Formula, Space group, Case, Theory, Remark, Result
Al2Cu3Pt2(11-20) surface, R3m, 4.1 Å slab, DFT (r2SCAN), -, avg. NN distance r_NN 2.507 Å; slab thickness d between the centres of the outermost atoms 2.955 Å; min. internuclear distance 2.437 Å
AlPt2MgCa, -, "(100) film, roughly 10 Å in thickness, outermost Al sites occupied by In", hybrid DFT (HSE06), doubtful, mean density of states in a window of roughly ±0.2 eV centred on E_F 0.345 states/eV per atom
Zn3Hg3S4Te2, Cm, -, vdW-DF-C09, doubtful: it includes the strain energy of another functional's geometry, formation energy per atom -0.42 eV/atom
In2Pd4Ca, I4/mcm, -, DFT (r2SCAN), -, computed band gap 0.00 eV
Sc8C3O, R-3m, "Zr_Sc (next to 3 C), 1/16 substitution", r²SCAN+SOC, -, mean density of states in a window of roughly ±0.4 eV centred on E_F 0.603 states/eV per atom
Sn2In3Ca3, Cmcm, -, HISS, -, computed band gap 0.00 eV
Al8PAs5Sb2, Cm, -, PBE0, -, computed width of the largest electronic gap close to E_F 1.817 eV; computed highest occupied to lowest unoccupied eigenvalue gap 1.817 eV
Cu2TiZrSi4, P4mm, -, DFT (r2SCAN), -, unit cell dimension a 3.630 Å; cell parameter along the c axis 8.809 Å